crystal, symmetry, theory, remark, energy of formation [eV/atom]
intermetallic CrCu₅, "Cmmm, no. 65", MACE-MPA-0 (machine-learned potential), not the ground state, 0.15